1. La2RhGe3 [Fmmm, #69]: r2SCAN germanium 4s occupation number per atom 1.3, normalized first moment of the occupied Ge 4s projected density of states about EF -8.83 eV, germanium 4p occupation number per atom 2.8, normalized first moment of the occupied Ge 4p projected density of states about EF -2.89 eV
2. Ta5NbMo6 [Immm]: r2SCAN tantalum 5d occupation number per atom 3.9, normalized first moment of the occupied Ta 5d projected density of states about EF -2.06 eV, niobium 4d occupation number per atom 4.2, normalized first moment of the occupied Nb 4d projected density of states about EF -2.06 eV, molybdenum 4d occupation number per atom 5.3, normalized first moment of the occupied Mo 4d projected density of states about EF -1.98 eV
3. Fe3Ta2S8 [Pbam, #55]: r2SCAN iron 3d occupation number per atom 6.5, normalized first moment of the occupied Fe 3d projected density of states about EF -3.11 eV, tantalum 5d occupation number per atom 3.8, sulfur 3p occupation number per atom 4.5, normalized first moment of the occupied S 3p projected density of states about EF -3.94 eV
4. SrLa2In6 [P6/mmm, #191]: r2SCAN indium 5p occupation number per atom 2.2, normalized first moment of the occupied In 5p projected density of states about EF -2.41 eV
5. MgCl2·6H2O [C2/m]: r2SCAN+rVV10 oxygen 2p occupation number per atom 5.1, centroid of the occupied O 2p PDOS (E_VBM = 0) -3.76 eV, hydrogen 1s occupation number per atom 0.4, centroid of the occupied H 1s PDOS (E_VBM = 0) -6.65 eV, chlorine 3p occupation number per atom 5.6, centroid of the occupied Cl 3p PDOS (E_VBM = 0) -0.56 eV
6. Y2RuZn3 [R-3m, #166]: r2SCAN yttrium 4d occupation number per atom 2.4, normalized first moment of the occupied Y 4d projected density of states about EF -2.09 eV, ruthenium 4d occupation number per atom 7.7, normalized first moment of the occupied Ru 4d projected density of states about EF -1.98 eV, zinc 3d occupation number per atom 9.9, normalized first moment of the occupied Zn 3d projected density of states about EF -7.32 eV
7. FePd3 [Imm2]: r2SCAN iron 3d occupation number per atom 6.4, normalized first moment of the occupied Fe 3d projected density of states about EF -3.91 eV, palladium 4d occupation number per atom 9.3, normalized first moment of the occupied Pd 4d projected density of states about EF -2.92 eV
8. MgGaSn2 [P4/mmm, #123]: r2SCAN tin 5p occupation number per atom 2.7, normalized first moment of the occupied Sn 5p projected density of states about EF -3.35 eV
9. LiRaBS3 [P2_1/c, #14]: r2SCAN boron 2p occupation number per atom 2.3, sulfur 3p occupation number per atom 4.9, centroid of the occupied S 3p PDOS (E_VBM = 0) -2.14 eV
10. davidlloydite (Zn3(AsO4)2·4H2O): r2SCAN arsenic 4p occupation number per atom 1.2, centroid of the occupied As 4p PDOS (E_VBM = 0) -4.48 eV, oxygen 2p occupation number per atom 5.1, centroid of the occupied O 2p PDOS (E_VBM = 0) -2.79 eV
11. C12H12ErNaO12 [C222_1, #20]: r2SCAN+rVV10 erbium 5d occupation number per atom 1.2, centroid of the occupied Er 5d PDOS (E_VBM = 0) -4.24 eV, hydrogen 1s occupation number per atom 0.5, centroid of the occupied H 1s PDOS (E_VBM = 0) -5.91 eV, carbon 2p occupation number per atom 2.4, centroid of the occupied C 2p PDOS (E_VBM = 0) -4.97 eV
12. In2Sn [C2/m, #12]: r2SCAN indium 5s occupation number per atom 1.3, normalized first moment of the occupied In 5s projected density of states about EF -4.81 eV, indium 5p occupation number per atom 1.7, normalized first moment of the occupied In 5p projected density of states about EF -3.44 eV, tin 5s occupation number per atom 1.5, normalized first moment of the occupied Sn 5s projected density of states about EF -6.77 eV
13. Ni6AlSi [P4/mmm]: r2SCAN nickel 3d occupation number per atom 8.9, normalized first moment of the occupied Ni 3d projected density of states about EF -2.14 eV, aluminum 3p occupation number per atom 2.4, normalized first moment of the occupied Al 3p projected density of states about EF -4.37 eV, silicon 3p occupation number per atom 3.0, normalized first moment of the occupied Si 3p projected density of states about EF -5.10 eV
14. Ba3SnP3 [Pnma, #62]: r2SCAN+rVV10 barium 5p occupation number per atom 6.0, normalized first moment of the occupied Ba 5p projected density of states about EF -14.26 eV, tin 5s occupation number per atom 1.4, normalized first moment of the occupied Sn 5s projected density of states about EF -8.20 eV, tin 5p occupation number per atom 2.5, phosphorus 3p occupation number per atom 4.5
15. MnSbO4 [Pbcn]: r2SCAN+U manganese 3d occupation number per atom 4.9, centroid of the occupied Mn 3d PDOS (E_VBM = 0) -3.71 eV, antimony 5s occupation number per atom 0.7, centroid of the occupied Sb 5s PDOS (E_VBM = 0) -9.12 eV, antimony 5p occupation number per atom 1.0, centroid of the occupied Sb 5p PDOS (E_VBM = 0) -5.83 eV
16. Sr7Pd4O15 [Pc, #7]: r2SCAN palladium 4d occupation number per atom 7.9, centroid of the occupied Pd 4d PDOS (E_VBM = 0) -3.80 eV, oxygen 2p occupation number per atom 5.1, centroid of the occupied O 2p PDOS (E_VBM = 0) -2.32 eV